Computed values

Within r2SCAN meta-GGA, MgNiRuGe (space group F-43m) is found to have a Ni 3d electron count per atom (filled states) of 9.0, a centroid of the occupied Ni 3d PDOS (E$_{F}$ = 0) of -2.36 eV, a Ru 4d electron count per atom (filled states) of 7.9, a centroid of the occupied Ru 4d PDOS (E$_{F}$ = 0) of -2.62 eV, a Ge 4s electron count per atom (filled states) of 1.4 and a centroid of the occupied Ge 4s PDOS (E$_{F}$ = 0) of -10.22 eV.

VAmSiO5 (space group P-1, triclinic) was studied in r2SCAN+U, where its Si 3p electron count per atom (filled states) equals 0.9, its centroid of the occupied Si 3p PDOS (E$_{VBM}$ = 0) equals -6.47 eV, its O 2p electron count per atom (filled states) equals 5.0 and its centroid of the occupied O 2p PDOS (E$_{VBM}$ = 0) equals -4.76 eV.

silver metaphosphate (AgPO$_{3}$) (space group P2$_{1}$/c) was studied in r2SCAN meta-GGA, where its Ag 4d electron count per atom (filled states) equals 9.9, its centroid of the occupied Ag 4d PDOS (E$_{VBM}$ = 0) equals -1.13 eV, its P 3p electron count per atom (filled states) equals 1.1, its centroid of the occupied P 3p PDOS (E$_{VBM}$ = 0) equals -6.67 eV, its O 2p electron count per atom (filled states) equals 4.9 and its centroid of the occupied O 2p PDOS (E$_{VBM}$ = 0) equals -4.25 eV.

Within r2SCAN+rVV10, TlAtBr2 (space group R-3m) is found to have a Tl 6s electron count per atom (filled states) of 2.0, a centroid of the occupied Tl 6s PDOS (E$_{VBM}$ = 0) of -4.06 eV, a Tl 6p electron count per atom (filled states) of 0.8, an At 6p electron count per atom (filled states) of 4.8, a centroid of the occupied At 6p PDOS (E$_{VBM}$ = 0) of -1.27 eV and a Br 4p electron count per atom (filled states) of 5.3.

Within r2SCAN meta-GGA, LuAsP4 (space group P21/m) is found to have a Lu 5d electron count per atom (filled states) of 2.0, a centroid of the occupied Lu 5d PDOS (E$_{VBM}$ = 0) of -2.82 eV, a Lu 4f electron count per atom (filled states) of 14, a centroid of the occupied Lu 4f PDOS (E$_{VBM}$ = 0) of -4.65 eV, an As 4s electron count per atom (filled states) of 1.6 and a centroid of the occupied As 4s PDOS (E$_{VBM}$ = 0) of -10.35 eV.

Within r2SCAN meta-GGA, La$_{2}$Ga$_{7}$Al (space group P-4m2) is found to have a Ga 4p electron count per atom (filled states) of 2.1, a centroid of the occupied Ga 4p PDOS (E$_{F}$ = 0) of -3.86 eV, an Al 3p electron count per atom (filled states) of 1.9 and a centroid of the occupied Al 3p PDOS (E$_{F}$ = 0) of -4.06 eV.

Within r2SCAN meta-GGA, NdAgP4O12 (space group P21/c) is found to have an O 2p electron count per atom (filled states) of 4.9 and a centroid of the occupied O 2p PDOS (E$_{VBM}$ = 0) of -3.83 eV.

Within r2SCAN+U, Cs2PuI5Cl (space group Cm) is found to have a Cs 5p electron count per atom (filled states) of 6.0, a centroid of the occupied Cs 5p PDOS (E$_{VBM}$ = 0) of -7.36 eV, a Pu 6d electron count per atom (filled states) of 2.4, a Pu 5f electron count per atom (filled states) of 5.0, a centroid of the occupied Pu 5f PDOS (E$_{VBM}$ = 0) of -1.91 eV and an I 5p electron count per atom (filled states) of 5.3.

Within r2SCAN+U, K$_{2}$TlPu$_{3}$O$_{12}$ (space group R-3m) is found to have a Pu 6d electron count per atom (filled states) of 1.6, a centroid of the occupied Pu 6d PDOS (E$_{VBM}$ = 0) of -3.53 eV, a Pu 5f electron count per atom (filled states) of 4.8, a centroid of the occupied Pu 5f PDOS (E$_{VBM}$ = 0) of -2.03 eV, an O 2p electron count per atom (filled states) of 4.4 and a centroid of the occupied O 2p PDOS (E$_{VBM}$ = 0) of -2.34 eV.

KPu2Cl6 (space group P-31m) was studied in r2SCAN+U, where its K 3p electron count per atom (filled states) equals 5.9, its centroid of the occupied K 3p PDOS (E$_{VBM}$ = 0) equals -15.18 eV, its Pu 6d electron count per atom (filled states) equals 1.1, its centroid of the occupied Pu 6d PDOS (E$_{VBM}$ = 0) equals -5.54 eV, its Pu 5f electron count per atom (filled states) equals 5.6 and its centroid of the occupied Pu 5f PDOS (E$_{VBM}$ = 0) equals -1.36 eV.

Within r2SCAN meta-GGA, K$_{3}$MoO$_{3}$(PO$_{4}$) (space group C2/m) is found to have an O 2p electron count per atom (filled states) of 4.9 and a centroid of the occupied O 2p PDOS (E$_{VBM}$ = 0) of -2.28 eV.

Er$_{3}$Pt$_{2}$Ga$_{9}$ (space group Immm) was studied in r2SCAN meta-GGA, where its Er 5d electron count per atom (filled states) equals 2.2, its centroid of the occupied Er 5d PDOS (E$_{F}$ = 0) equals -2.78 eV, its Pt 5d electron count per atom (filled states) equals 8.9, its centroid of the occupied Pt 5d PDOS (E$_{F}$ = 0) equals -4.01 eV, its Ga 4s electron count per atom (filled states) equals 1.0 and its centroid of the occupied Ga 4s PDOS (E$_{F}$ = 0) equals -7.16 eV.

SrLa$_{4}$As$_{5}$ (space group Immm) was studied in r2SCAN+rVV10, where its La 5d electron count per atom (filled states) equals 1.9, its La 4f electron count per atom (filled states) equals 0.2, its centroid of the occupied La 4f PDOS (E$_{F}$ = 0) equals -0.72 eV, its As 4s electron count per atom (filled states) equals 1.6, its centroid of the occupied As 4s PDOS (E$_{F}$ = 0) equals -9.12 eV and its As 4p electron count per atom (filled states) equals 4.0.

Within r2SCAN meta-GGA, NiPd$_{3}$Cu$_{4}$ (space group Immm) is found to have a Ni 3d electron count per atom (filled states) of 8.8, a centroid of the occupied Ni 3d PDOS (E$_{F}$ = 0) of -1.60 eV, a Pd 4d electron count per atom (filled states) of 9.4, a centroid of the occupied Pd 4d PDOS (E$_{F}$ = 0) of -2.85 eV, a Cu 3d electron count per atom (filled states) of 9.8 and a centroid of the occupied Cu 3d PDOS (E$_{F}$ = 0) of -2.52 eV.

Li$_{2}$Sr$_{6}$Cr$_{2}$ON$_{8}$ (space group P-1) was studied in r2SCAN meta-GGA, where its Cr 3d electron count per atom (filled states) equals 4.2, its centroid of the occupied Cr 3d PDOS (E$_{VBM}$ = 0) equals -3.19 eV, its O 2p electron count per atom (filled states) equals 5.4, its centroid of the occupied O 2p PDOS (E$_{VBM}$ = 0) equals -1.98 eV, its N 2p electron count per atom (filled states) equals 4.4 and its centroid of the occupied N 2p PDOS (E$_{VBM}$ = 0) equals -1.91 eV.

Ba$_{2}$CoPtN (space group P4/mmm) was studied in r2SCAN meta-GGA, where its Ba 5p electron count per atom (filled states) equals 6.0, its centroid of the occupied Ba 5p PDOS (E$_{F}$ = 0) equals -13.15 eV, its Co 3d electron count per atom (filled states) equals 7.6, its centroid of the occupied Co 3d PDOS (E$_{F}$ = 0) equals -1.82 eV, its Pt 5d electron count per atom (filled states) equals 9.5 and its centroid of the occupied Pt 5d PDOS (E$_{F}$ = 0) equals -1.90 eV.

Cu$_{2}$InIrO$_{6}$ (space group C2/c) was studied in r2SCAN+U, where its Cu 3d electron count per atom (filled states) equals 9.4, its centroid of the occupied Cu 3d PDOS (E$_{VBM}$ = 0) equals -2.92 eV, its In 5s electron count per atom (filled states) equals 0.6, its centroid of the occupied In 5s PDOS (E$_{VBM}$ = 0) equals -5.73 eV, its In 5p electron count per atom (filled states) equals 0.7 and its centroid of the occupied In 5p PDOS (E$_{VBM}$ = 0) equals -4.60 eV.

GdRh3B2 (space group P6/mmm) was studied in r2SCAN meta-GGA, where its B 2p electron count per atom (filled states) equals 2.4 and its centroid of the occupied B 2p PDOS (E$_{F}$ = 0) equals -4.42 eV.

Within r2SCAN meta-GGA, YMo$_{2}$SiC (space group Cmcm) is found to have an Y 4d electron count per atom (filled states) of 1.9, a Mo 4d electron count per atom (filled states) of 5.2, a centroid of the occupied Mo 4d PDOS (E$_{F}$ = 0) of -2.80 eV, a Si 3p electron count per atom (filled states) of 2.9, a centroid of the occupied Si 3p PDOS (E$_{F}$ = 0) of -3.50 eV and a C 2p electron count per atom (filled states) of 3.2.

Ti$_{2}$Fe$_{3}$ (space group I4/mmm) was studied in r2SCAN meta-GGA, where its Ti 3d electron count per atom (filled states) equals 2.9, its centroid of the occupied Ti 3d PDOS (E$_{F}$ = 0) equals -1.96 eV, its Fe 3d electron count per atom (filled states) equals 6.8 and its centroid of the occupied Fe 3d PDOS (E$_{F}$ = 0) equals -2.11 eV.

C$_{12}$H$_{13}$ClN$_{2}$O (space group Pmn2$_{1}$) was studied in r2SCAN+rVV10, where its N 2p electron count per atom (filled states) equals 3.5, its centroid of the occupied N 2p PDOS (E$_{VBM}$ = 0) equals -6.43 eV, its Cl 3p electron count per atom (filled states) equals 5.7 and its centroid of the occupied Cl 3p PDOS (E$_{VBM}$ = 0) equals -0.30 eV.

C6H4BaN2O5 (space group P-1) was studied in r2SCAN+rVV10, where its Ba 5p electron count per atom (filled states) equals 6.0, its centroid of the occupied Ba 5p PDOS (E$_{VBM}$ = 0) equals -10.13 eV, its C 2p electron count per atom (filled states) equals 2.7, its centroid of the occupied C 2p PDOS (E$_{VBM}$ = 0) equals -4.52 eV, its O 2p electron count per atom (filled states) equals 4.6 and its centroid of the occupied O 2p PDOS (E$_{VBM}$ = 0) equals -2.84 eV.

Within r2SCAN+rVV10, Sr$_{2}$CuAgSb$_{2}$ (space group P-6m2) is found to have a Cu 3d electron count per atom (filled states) of 9.9, a centroid of the occupied Cu 3d PDOS (E$_{VBM}$ = 0) of -3.27 eV, an Ag 4d electron count per atom (filled states) of 9.9, a centroid of the occupied Ag 4d PDOS (E$_{VBM}$ = 0) of -5.72 eV, a Sb 5s electron count per atom (filled states) of 1.7 and a centroid of the occupied Sb 5s PDOS (E$_{VBM}$ = 0) of -10.04 eV.

Bi$_{3}$CrSe$_{6}$ (space group P2$_{1}$/m) was studied in r2SCAN+rVV10, where its Bi 6s electron count per atom (filled states) equals 1.9, its centroid of the occupied Bi 6s PDOS (E$_{VBM}$ = 0) equals -10.81 eV, its Bi 6p electron count per atom (filled states) equals 2.3, its Cr 3d electron count per atom (filled states) equals 4.7, its centroid of the occupied Cr 3d PDOS (E$_{VBM}$ = 0) equals -2.33 eV and its Se 4p electron count per atom (filled states) equals 4.6.